Computed values

| crystal | system | method | remark | (+2/+1) charge transition level above the VBM of amorphous In3GaZn2O8 [eV] | conduction band minimum of amorphous In3GaZn2O8 minus the (+2/+1) charge transition level [eV] | (+2/+1) charge transition level above the VBM of amorphous Al2O3 [eV] | conduction band minimum of amorphous Al2O3 minus the (+2/+1) charge transition level [eV] | (+1/0) charge transition level above the VBM of amorphous In3GaZn2O8 [eV] | conduction band minimum of amorphous In3GaZn2O8 minus the (+1/0) charge transition level [eV] |
|---|---|---|---|---|---|---|---|---|---|
| interstitial O near the interface of amorphous Al2O3 on amorphous In3GaZn2O8 | 2.8 Å into the amorphous In3GaZn2O8 from interface 1, bonded to 1 In + 1 O + 1 Zn at charge +2, bonded to 1 Al + 2 In + 1 Zn at charge -2 | HSE06 | one site in one model; the glass itself may hold the carrier; not converged with the cell's size; this method missed its lab check | 0.03 | 2.23 | -0.13 | 5.56 | 1.35 | 0.92 |